First-principles data

SiO2(101) (α-cristobalite, 4.9 single silanols/nm²), band of the rock of CH3 bonded to Si (the highest in wavenumber of 3 such; 3 modes per cell) at the reacting site before the step O-SiMe3* + ZrCl4 → O-ZrCl3* + SiMe3Cl (earlier: SiMe3(NMe2) binds at O-H and loses NMe2 as HNMe2), 1.6 nm² cell; rev-vdW-DF2 (remark: such values missed their lab check in r2SCAN+rVV10); intensity-weighted ⟨ν̃_harm⟩ 839 cm⁻¹